[r²SCAN+rVV10] CF adsorbed on fluorinated monoclinic HfO2(-111), with 18.3 F per nm², coverage 0.76 per nm², intact (remark: the surface is metastable, as it has a lower form; at best metastable, as a reacted form is lower in r2SCAN+rVV10; a bond of the surface opens): shortest bond from adsorbate C to surface Hf = 2.19 Å, shortest bond from adsorbate C to surface F = 1.40 Å, largest change in C-F bond length on adsorption = 0.019 Å